Formula	Symmetry	Case	Theory	Remark	Result	experiment
hydroxylated monoclinic ZrO2(-111), with 4.5 bridging OH per nm²	-	tetrakis(dimethylamido)hafnium adsorbed on a full inhibitor layer of butanal (bound by butanal + H* → C4H9O*; 3.0 per nm²), 1.33 nm² cell	rev-vdW-DF2//r²SCAN+rVV10	not checked against measurements	adsorption energy for molecular (undissociated) adsorption, negative if favourable -0.66 eV	-
ferroelectric orthorhombic hafnium oxide	-	point defect Ag_{i}	r²SCAN with HSE06 band edges	a lower state may be missing; less sure for a partly filled d or f shell; the carriers may be the host's own; the host's gap may be too narrow	triple donor level (3+/2+) above E_v 0.88 eV; triple donor level (3+/2+) below E_c 5.20 eV; double donor level (2+/+) above E_v 1.39 eV; double donor level (2+/+) below E_c 4.70 eV; transition level (+/−) above E_v 4.34 eV; transition level (+/−) below E_c 1.74 eV	-
Ir(111) with a quarter monolayer of O adsorbed at fcc hollows in a (2×2) pattern	-	Hf atom (bonded to 4 Cl, and to O of the surface) of intact adsorbed HfCl4, coverage 0.98 per nm²	r²SCAN ΔSCF on r²SCAN+rVV10 geometries	not checked against measurements; less sure for a transition metal in a compound	ΔBE(Hf 4f7/2) vs. Hf bonded to 4 Cl in gas-phase HfCl4, after adding the work function Φ of the adsorbate-free surface -2.37 eV; initial-state Hf 4f7/2 binding energy shift (vs. Hf bound to 4 Cl in gaseous HfCl4, work function of the adsorbate-free surface added) 0.05 eV; core-hole relaxation component of the hafnium 4f7/2 binding energy shift relative to Hf bonded to 4 Cl in an isolated HfCl4 molecule, vacuum-aligned by adding the work function of the adsorbate-free slab -2.42 eV	-
SrTl2	P63/mmc	r2SCAN structure	HSE06 + Boltzmann transport with a constant relaxation time	the same calculation in r2SCAN missed its lab check on Hall coefficients for a constant mean free path	ordinary R_H at 295 K (H ∥ a, low-field limit, negative if electron-like) -28.2 ×10⁻¹⁰ m³/C; weak-field ordinary Hall constant at 295 K for a c-axis field (positive if hole-like) -26.2 ×10⁻¹⁰ m³/C; ordinary Hall coefficient R_0 in the weak-field limit at 295 K, averaged over directions (negative for electron-like carriers) -27.6 ×10⁻¹⁰ m³/C	-
the aqueous cleavage of the Si-O bond of SiF3-OSiH3 (a cluster model of SiO2) by water (helped by ethylenediamine)	-	3 further explicit waters, etchant at 1 mol/L, an alternative to the lowest path found, associative path	ωB97M-V/C-PCM//B3LYP-D4	this method missed its lab check; rough, as a constrained structure stands in for a saddle	Gibbs free energy barrier at 25 °C (largest rise from the reactants or any preceding minimum) 43.9 kJ/mol	-
CaBe2Ge2-type SrPd2Sb2	-	-	DFT-r2SCAN	-	lattice parameter along the a axis 4.679 Å; lattice constant c 10.720 Å	a = 4.653, c = 10.629 Å (CaBe2Ge2 type, polycrystal, 298 K, 1.4 K superconducting phase (LSP), powder XRD)
N2H4* dissociation to 2 NH2* on Mo(110) pre-covered with 3.6 Br atoms/nm²	-	1.12 nm² cell	rev-vdW-DF2	-	stretched N–N distance of the dissociating bond in the transition state 1.80 Å; modulus of the imaginary harmonic frequency of the transition structure on a rigid slab 544 cm-1; net Bader charge of the adsorbate at the transition state -0.20 e; ΔE_ZPE‡ for the forward reaction -0.11 eV	-
O transfer from adsorbed CH2CCHC(CH2)O to the Ni/Si-terminated NiSi(010) surface (unit cell with b < a < c) to give CH2CCHCCH2* and O*	-	-	r²SCAN+rVV10//rev-vdW-DF2	the same calculation in rev-vdW-DF2 missed its lab check	E_a from the adsorbed reactant 1.16 eV	-